compound & space group & functional & surface energy σ [J m-2] \\
\hline
Ag2GeS3(010) & Cc & r²SCAN & 0.44 \\
K3BaNb4O12(211) & Im-3m & r2SCAN+rVV10 & 1.25 \\